Y5Ir3 in Cc, Ca substituting for Y (5-fold site), 1 in 20 by PET-OMAD-S (machine-learned potential) → ΔE_sub 0.55 eV
ordered In₀.₂Al₀.₈Sb in I-4m2, (100) surface, 8.8 Å film by PBEsol → computed smallest valence-to-conduction band gap at the same k-point 1.008 eV
Zn₃Sc₂Si in Fmmm, neutral Zn vacancy defect (v_Zn) (site 1 of 2), 36-atom cell, from the pure elements by PET-OMAD-S (machine-learned potential) → formation enthalpy 1.37 eV
La₂Si₂O₇ in P4₃2₁2 by SevenNet-0 (machine-learned potential) → elastic tensor component C44 16.31 GPa, highest Γ-point phonon frequency of the simulation cell 945.5 cm^-1, νH 0.358, vL (polycrystal) 5.657 km s⁻¹, transverse wave speed cT in a polycrystalline solid 2.657 km s⁻¹, θD from the mean sound velocity 367.8 K
ordered Sn₀.₁Ge₀.₃Si₀.₆ in I-4m2, neutral interstitial H (Hᵢ), 30-atom cell by HSE06 → computed largest gap near EF 0.476 eV, computed HOMO-LUMO energy gap ΔEHL 0.000 eV
Cu₂Y₂O₅ in C2/m, (010) surface, 5.8 Å film by r2SCAN+rVV10+SOC → electron affinity 4.13 eV
ordered In₀.₇₅Al₀.₂₅N in R-3m, (11-20) surface, 8.0 Å film by HSE06 → electron affinity 4.72 eV
Sn₃TiS₆Se₂ in R-3m by r2SCAN → length of lattice vector a 7.532 Å, c-axis length 17.45 Å
GaTi₃ in Pm-3m by r2SCAN+SOC → near-Fermi-level density of states (DOS, window half-width ≈ 0.2 eV) 0.944 states/eV per atom
TiFePt2, (100) film, about 8 Å thick ({110} on the underlying tetragonal axes) by PBEsol (remark: doubtful) → near-Fermi-level density of states (DOS, window half-width ≈ 0.2 eV) 0.952 states/eV per atom, spin polarisation in the vicinity of the Fermi level -49.66 %, largest single-site spin moment (m_max) 3.030 μB
Cd₅ZnSe₃S₃ in Pm by r2SCAN → conduction-band effective mass 0.13 mₑ
CuCoMgO₄ in Imma, neutral O vacancy defect (v_O) (4-fold site), 28-atom cell by HSE06 → computed largest gap near EF 1.029 eV, computed HOMO-LUMO energy gap ΔEHL 1.029 eV, total spin magnetic moment of the cell 8 μB, largest single-site spin moment (m_max) 1.724 μB
A15 PdV₃, As on the vanadium site (As_V), 1 in 24 by mBEEF → near-Fermi-level density of states (DOS, window half-width ≈ 0.4 eV) 1.163 states/eV per atom
Ba₄SiCl₄ in C2/m by PBEsol → ΔEf -1.85 eV/atom
HfBe₂ in P6/mmm, neutral Be vacancy defect (v_Be), 36-atom cell by r2SCAN → mean radial displacement of the defect's first coordination shell (positive outward) 0.098 Å, maximum host-atom displacement 0.190 Å
AlZnY₂ in P4/mmm, (110) surface, 5.0 Å film by N12 → work function φ 3.07 eV